First-principles data

| Compound | Space group | Case | Theory | Remark | Result |
|---|---|---|---|---|---|
| cubic Al₃Sc (scandium trialuminide) | Pm-3m | randomly distributed substitutional Ru on Al sites, 12.0 defects per 100 lattice sites, i.e. 16% of the Al sublattice, static lattice, directionally averaged | r2SCAN + Kubo-Greenwood on PBEsol geometries | - | residual resistivity 133 μΩ cm; residual resistivity per defect concentration 11 μΩ cm per % of sites |
| Ta | Im-3m | randomly placed Nb atoms on Ta sites, 6.0 per 100 lattice sites, atoms at rest, averaged over directions | r2SCAN + Kubo-Greenwood on PBEsol geometries | spin-orbit coupling, which is left out, would probably raise it | residual resistivity 0.99 μΩ cm; residual resistivity per defect concentration 0.17 μΩ cm per % of sites |
| amorphous Ir54Ta36N10 | - | melt-quenched, atoms at rest | r2SCAN + Kubo-Greenwood on PBEsol geometries | this method missed its lab check on glasses; a learned potential made the glass | residual resistivity 201 μΩ cm |
| cubic Mo₃Al | Pm-3n | randomly distributed O interstitials, 3.1 defects per 100 lattice sites, static lattice, directionally averaged | LDA + Kubo-Greenwood on PBEsol geometries | not checked against measurements | residual resistivity 68.8 μΩ cm; residual resistivity per defect concentration 22 μΩ cm per % of sites |
| cubic Rh (rhodium) | Fm-3m | randomly distributed substitutional Sn on Rh sites, 5.8 defects per 100 lattice sites, static lattice, directionally averaged | r2SCAN + Kubo-Greenwood on PBEsol geometries | - | residual resistivity 21.0 μΩ cm; residual resistivity per defect concentration 3.6 μΩ cm per % of sites |
| cubic Cu (copper) | Fm-3m | randomly distributed substitutional W on Cu sites, 2.9 defects per 100 lattice sites, static lattice, directionally averaged | PBEsol + Kubo-Greenwood | over 15% unsure, as the sampled cells differ | residual resistivity 41.4 μΩ cm; residual resistivity per defect concentration 14 μΩ cm per % of sites |
| tetragonal CuAl₂ (copper dialuminide) | I4/mcm | randomly distributed substitutional Sn on Al sites, 24.8 defects per 100 lattice sites, i.e. 37% of the Al sublattice, static lattice, directionally averaged | r2SCAN + Kubo-Greenwood on PBEsol geometries | - | residual resistivity 10.7 μΩ cm; residual resistivity per defect concentration 0.43 μΩ cm per % of sites |
| cubic NiAl (nickel monoaluminide) | Pm-3m | randomly distributed substitutional Ru on Ni sites, 2.8 defects per 100 lattice sites, i.e. 6% of the Ni sublattice, static lattice, directionally averaged | PBEsol + Kubo-Greenwood | - | residual resistivity 15.0 μΩ cm; residual resistivity per defect concentration 5.3 μΩ cm per % of sites |
| hexagonal WC (tungsten carbide) | P-6m2 | randomly distributed substitutional Cu on W sites, 11.8 defects per 100 lattice sites, i.e. 24% of the W sublattice, static lattice, directionally averaged | PBEsol + Kubo-Greenwood | - | residual resistivity 255 μΩ cm; residual resistivity per defect concentration 22 μΩ cm per % of sites |
| structurally amorphous Ti₃₆Al₂₄N₄₀ | - | rapidly cooled from the melt, vibrations excluded | r2SCAN + Kubo-Greenwood on PBEsol geometries | this method missed its lab check on glasses; the true value may be far higher, owing to localization; a learned potential made the glass | residual resistivity 305 μΩ cm |
| amorphous Ni45Al30O25 | - | melt-quenched, begun with parallel moments, atoms at rest, two spin channels in parallel | LDA + Kubo-Greenwood on PBEsol geometries | the same calculation in PBEsol missed its lab check on glasses; spin mixing could raise it; its elements have begun to separate, so it may depend on the cell's size; a learned potential made the glass | residual resistivity 227 μΩ cm |
| cubic TiN (titanium nitride) | Fm-3m | randomly distributed substitutional S on N sites, 2.9 defects per 100 lattice sites, i.e. 6% of the N sublattice, static lattice, directionally averaged | r2SCAN + Kubo-Greenwood on PBEsol geometries | - | residual resistivity 19.7 μΩ cm; residual resistivity per defect concentration 6.8 μΩ cm per % of sites |
| cubic RuAl (ruthenium aluminide) | Pm-3m | disorder due to antisite defects, order parameter η = 0.51 (η = 1 ordered, η = 0 random), parallel initial spins, ions fixed, isotropic average, Mott two-current model (channel conductivities added) | r2SCAN + Kubo-Greenwood on PBEsol geometries | not checked against measurements; spin mixing could raise it; some moments ended antiparallel, which may not be the lowest order; this functional tends to overestimate metals' moments; relaxed without spin | residual resistivity 250 μΩ cm |